| Crystal | Space group | System | Theory | Remark | Result |
|---|---|---|---|---|---|
| Ba-doped SrTiO3 perovskite (3 Ba replacing Sr per 4 f.u.) | - | lowest arrangement found, (001) film at +2% biaxial strain, space group Pmm2, pseudocubic axes a ≤ b | DFT-LDA | not checked against measurements; for one orientation of the dopants; the cell is polar, so this may be a frozen ferroelectric's response; omits the quantum motion that keeps real SrTiO3 non-polar; includes local shifts around the defects | point-charge polarization with formal ionic charges 25.4 μC/cm2 |
| amorphous In-Ga-Zn oxide (In:Ga:Zn = 1:2:1) | - | In atom (bonded to 5 O; 2.44 Å from the defect) at an O vacancy (charge +2; the missing O was bonded to 1 In and 2 Ga; nearest metals Ga at 2.0 Å, In at 2.4 Å, Ga at 2.6 Å, Zn at 2.6 Å and In at 3.2 Å) | HSE06 on r2SCAN geometries | such values missed their lab check, which had only other elements; a learned potential made the glass; includes a lasting rearrangement of the glass | nuclear quadrupole interaction constant C_Q(¹¹⁵In) -265 MHz |
| substitutional N at the O site in a-InGaZnO with In:Ga:Zn = 5:1:3 | - | originally fourfold-coordinated O site, 1.99 Å to Zn, 2.08 Å to In, 2.12 Å to Zn, 2.19 Å to In | HSE06 hybrid DFT | a learned potential made the glass; not checked against measurements, and a related check on crystals missed; a single hole may be bound too weakly; one site in one model; may include the glass's own relaxation | effective electron correlation energy (U) -0.17 eV |
| [Ba(NO3)(H2O)8]⁺ in aqueous solution | - | distorted capped square antiprismatic, singlet, ligand bound by 1 O; ligand, in any protonation state: nitrate | ωB97M-V/SMD//B3LYP-D4 with no outer waters | - | Wiberg bond index between Ba and the ligand O atom 0.05; max Wiberg BO for Ba–aqua bonds 0.04 |
| SiO2 on GaN(1-100) | - | Si atom (bonded to 4 O at 1.58 to 1.63 Å; 5.9 Å into the amorphous SiO2 from the interface) in a stack | r2SCAN ΔSCF on HSE06 geometries | atoms' shifts narrowly missed their lab check; one small model of the interface; the frozen core made Si's shifts 12% too large in test molecules | Si 2p XPS peak shift towards higher binding energy from the average position inside the amorphous SiO2 -0.04 eV |
| gas-phase fragmentation of AlH2(NH3)⁺ to H⁺ and neutral AlH(NH3) | - | - | ωB97M-V//ωB97X-D3(BJ) | not checked against measurements | dissociation energy D_0 10.44 eV |
| polar orthorhombic (Pca21) Hf0.5Zr0.5O2 with Y on 6.25% of the cation sites and compensating vacancies on 1.56% of the O sites | - | (111) film at -3% biaxial strain, one quasi-random Hf15Zr15Y2O63 cell | r2SCAN+rVV10 | - | effective coordination number (ECN) of O 3.4; average bond length of O 2.118 Å |
| diamond cubic Si | Fd-3m | interstitial As, net spin 0 μB at charge +1 and 1 μB at charge 0 | HSE06 + one-dimensional multiphonon theory | one vibration describes it poorly; such values missed their lab check badly, and real capture can be far faster | hole capture cross-section σp at 300 K via direct multiphonon emission, defect charge q = 0 before capture 7.2e-16 cm²; hole capture cross-section σp at 150 K via direct multiphonon emission, defect charge q = 0 before capture 3.9e-16 cm²; hole capture cross-section σp at 450 K via direct multiphonon emission, defect charge q = 0 before capture 8.7e-16 cm²; direct multiphonon rate coefficient for hole capture at T = 300 K into the defect with initial charge q = 0 1.1e-08 cm³/s; local Arrhenius activation energy of the cross-section for capturing a hole at charge 0, near 300 K 0.02 eV |
| 2H-WSe2 | - | chlorine substitutional on selenium neighboring a hydrogen interstitial defect, polytype 2H, measured unit-cell dimensions, charge q = 0 | r2SCAN meta-GGA | - | Bader charge of one W atom 2.5 Å from the defect center (lower value of the 2 types at that distance) 1.08 e; average Bader charge of 2 W atoms 2.5 Å from the defect center (higher-valued of 2 types at that distance) 1.15 e; Bader charge of one Se atom 3.1 Å from the defect center (lower value of the 2 types at that distance) -0.58 e; average Bader charge of 2 Se atoms 3.1 Å from the defect center (higher-valued of 2 types at that distance) -0.52 e; mean Bader charge on 2 Se atoms at 3.3 Å from the defect centre -0.55 e; mean Bader charge on 2 Se atoms at 3.6 Å from the defect centre -0.50 e |
| gaseous PtF3 | - | 10 Pa in 100 Pa of N2 | unimolecular rate theory on CCSD(T)//PBE0-D3(BJ) | the same calculation in ωB97M-V missed its lab check on main-group rates; spin-orbit coupling is treated only roughly | log10(k_max / s⁻¹) for total one-step unimolecular decomposition at 100 °C, with k_max an upper bound -16.1; log10(k_max / s⁻¹) for total one-step unimolecular decomposition at 200 °C, with k_max an upper bound -10.3; log10(k_max / s⁻¹) for total one-step unimolecular decomposition at 300 °C, with k_max an upper bound -6.6; log10(k_max / s⁻¹) for total one-step unimolecular decomposition at 400 °C, with k_max an upper bound -4.1; minimum possible temperature for the overall single-step unimolecular decomposition rate to reach 0.01 s⁻¹ 515 °C |
| Ta2C | P-3m1 | Cu migration by the vacancy mechanism, on Ta's site, paired with a vacancy of Ta | r2SCAN meta-GGA | not checked against measurements; activation energies built on it missed their lab check | barrier to migration parallel to the (001) plane 3.41 eV; upper bound on the 3D migration barrier 3.49 eV; highest transition-state energy among the impurity hops, referenced to the ground-state impurity–vacancy complex 3.07 eV |
| non-crystalline In–Ga–Zn oxide with [In]:[Ga]:[Zn] = 10:1:1 | - | H atom (neighbours In at 1.78 Å (which has 5 O), In at 1.98 Å (5 O); nearest O at 2.61 and 2.65 Å) at interstitial H (charge -1; as H on metal; nearest metals In at 1.8 Å, In at 2.0 Å, Ga at 3.2 Å, In at 3.3 Å and Zn at 3.5 Å) | LAK on r2SCAN geometries | such values missed their lab check, which had only other elements; a learned potential made the glass; usually not the lowest form at this charge | NQCC C_Q for ²H 0.073 MHz; ηQ 0.19 |
| Ba-doped tetragonal (P42/nmc) Hf0.5Zr0.5O2 with Ba on 3.12% of cation sites and compensating vacancies on 1.56% of O sites | - | Zr16Hf15BaO63 SQS supercell, one configuration, matched to the polar phase's (111) plane at +1% biaxial strain, own lowest-energy orientation | r2SCAN meta-GGA | not checked against measurements; the tetragonal cell is distorted, and is tetragonal only on average | calculated energy gap (counting any defect levels) 4.28 eV |
| amorphous Al2O3 film surface with an areal OH density of 7.2/nm² | - | reaction [C2H5O]* + Hf(NMe2)4 → NMe2* + [C2H5O]Hf(NMe2)3 (Hf(NMe2)4 = tetrakis(dimethylamido)hafnium) at a full inhibitor layer of ethanol (bound by EtOH + OH* → C2H5O* + H2O; 5.4 per nm²), cell footprint 1.11 nm², gas pressure set to 10 Pa | transition-state theory on ωB97M-V//r2SCAN+rVV10 | not checked against measurements; from a constrained structure, not a true saddle; in the adsorbed product the ligand only bridges to the surface; one patch of a glass that a learned potential made; the products lie above the transition state; the slab has a lower form; with estimated vibrations | log10 kr (reverse reaction, kr in s⁻¹) at 250 °C 8.7 |
| zinc-blende-type AlN alloyed with Y at a cation fraction of 8.33% | - | relaxed lattice parameters and positions (zero stress), one Al44Y4N48 SQS, no configurational averaging | r2SCAN+rVV10 | the same calculation in HSE06 missed its lab check | calculated energy gap (counting any defect levels) 3.52 eV |
| Cl-covered Ge(001)-2×1 | - | reaction SiH4(g) + Cl* → H* + SiH3Cl(g) (exchange with a surface group; the two bonds swap partners) at a surface Sn atom next to Ge, 2.56 nm² cell | RPBE//r2SCAN+rVV10 | not checked against measurements | activation energy from the adsorbed state 1.24 eV; TS energy vs. separated reactants 1.58 eV; reverse barrier from the adsorbed products 0.89 eV; effective energy barrier including the desorption step (largest climb from any state to any later state) 1.58 eV |